With DD-RSH-CAM, we obtain for the palladium interstitial in HfO2 in #29 (remark: a lower state may be missing; this method missed its lab check on levels) a FWHM at 300 K of the luminescence from hole capture by a centre of charge 0 of 0.80 eV. Calculations on the zinc interstitial in B-Nb2O5 with HSE (remark: a lower state may be missing; this method missed its lab check on levels) yield a FWHM at 300 K of the luminescence from hole capture by a centre of charge +1 of 0.62 eV. Calculations on an oxygen atom occupying a carbon lattice site in 4H-CSi (site 2b, first coordination shell 4 × Si, average site–Si distance 1.88 Å) with DD-RSH-CAM yield a FWHM at 300 K of the luminescence from hole capture by a centre of charge +1 of 0.46 eV. With DD-RSH-CAM, we obtain for a tungsten atom occupying a calcium lattice site in fluorite CaF2 a PL band width W(300 K) for electron capture by the +3 state of 1.09 eV. With HSE, we obtain for interstitial Ru in B-Ta2O5 in C2/c (remark: a lower state may be missing; this method missed its lab check on levels) a PL band width W(300 K) for electron capture by the +3 state of 0.63 eV. Calculations on Au on Mg's site in MgO in Fm-3m with DD-RSH-CAM (remark: this method missed its lab check on levels) yield a FWHM at 300 K of the luminescence from hole capture by a centre of charge -1 of 0.81 eV. With DD-RSH-CAM, we obtain for a cobalt atom occupying a zinc lattice site in GaInO4Zn in #160 (remark: this method missed its lab check on levels) a FWHM at 300 K of the luminescence from hole capture by a centre of charge 0 of 0.72 eV. Calculations on a carbon atom occupying an aluminum lattice site in ordered In0.125Al0.875N in #8 (ordered compound, not a random alloy, Wyckoff site 4b, 4 × N at d_avg = 1.89 Å) with DD-RSH-CAM (remark: this method missed its lab check on levels) yield a FWHM at 300 K of the luminescence from hole capture by a centre of charge 0 of 0.69 eV. With HSE, we obtain for a lithium atom occupying a silicon lattice site in β-N4Si3 a PL band width W(300 K) for electron capture by the -2 state of 0.72 eV. Calculations on a vanadium atom occupying a gallium lattice site in beta-Ga2O3 in #12 (4i Wyckoff site, 6 O neighbours, mean distance 2.00 Å) with HSE (remark: this method missed its lab check on levels) yield a FWHM at 300 K of the luminescence from hole capture by a centre of charge 0 of 0.67 eV. Calculations on a potassium atom occupying an aluminum lattice site in AlAs with DD-RSH-CAM (remark: not converged with the cell's size) yield a PL band width W(300 K) for electron capture by the 0 state of 0.41 eV. Calculations on the boron interstitial in ferroelectric LiNbO3 with HSE (remark: a lower state may be missing; a less sure level; this method missed its lab check on levels) yield a FWHM at 300 K of the luminescence from hole capture by a centre of charge +2 of 0.58 eV. With HSE, we obtain for a niobium atom occupying a zirconium lattice site in O2Zr in #137 (remark: this method missed its lab check on levels) a FWHM at 300 K of the luminescence from hole capture by a centre of charge 0 of 0.73 eV. With HSE, we obtain for the copper interstitial in quartz-type GeO2 (remark: a lower state may be missing; a less sure level; this method missed its lab check on levels) a PL band width W(300 K) for electron capture by the +2 state of 0.76 eV. Calculations on a phosphorus atom occupying a boron lattice site in c-BN with HSE (remark: a charge may not be stable) yield a FWHM at 300 K of the luminescence from hole capture by a centre of charge +1 of 0.94 eV. Calculations on the zinc interstitial in anatase O2Ti with DD-RSH-CAM (remark: a lower state may be missing; this method missed its lab check on levels) yield a FWHM at 300 K of the luminescence from hole capture by a centre of charge +1 of 0.72 eV. With DD-RSH-CAM, we obtain for a sulfur atom occupying a fluorine lattice site in alpha-AlF3 (remark: this method missed its lab check on levels) a FWHM at 300 K of the luminescence from hole capture by a centre of charge -1 of 0.84 eV. Calculations on a lanthanum atom occupying an yttrium lattice site in bixbyite O3Y2 (at the 8a Wyckoff position with 6 O nearest neighbours, average distance 2.28 Å) with HSE (remark: the carriers may be the host's own; a charge may not be stable) yield a FWHM at 300 K of the luminescence from hole capture by a centre of charge -1 of 0.67 eV. Calculations on a titanium atom occupying a cadmium lattice site in cubic CdS in #216 with DD-RSH-CAM (remark: this method missed its lab check on levels) yield a PL band width W(300 K) for electron capture by the +2 state of 0.45 eV. Calculations on the tungsten interstitial in GaP with HSE (remark: a lower state may be missing; this method missed its lab check on levels) yield a PL band width W(300 K) for electron capture by the +1 state of 0.23 eV. Calculations on a rhodium atom occupying an indium lattice site in bixbyite In2O3 in #206 (at the 8a Wyckoff position with 6 O nearest neighbours, average distance 2.18 Å) with DD-RSH-CAM yield a FWHM at 300 K of the luminescence from hole capture by a centre of charge 0 of 0.56 eV. With HSE, we obtain for a substitutional tantalum atom in Si a FWHM at 300 K of the luminescence from hole capture by a centre of charge -1 of 0.17 eV. Calculations on a tungsten atom occupying a zirconium lattice site in ordered Hf0.5Zr0.5O2 in #4 (chemically ordered alloy) with DD-RSH-CAM yield a FWHM at 300 K of the luminescence from hole capture by a centre of charge +1 of 0.70 eV. Calculations on a strontium atom occupying an aluminum lattice site in α-Al2O3 in #167 with DD-RSH-CAM (remark: a lower state may be missing; a charge may not be stable; this method missed its lab check on levels) yield a PL band width W(300 K) for electron capture by the 0 state of 1.03 eV.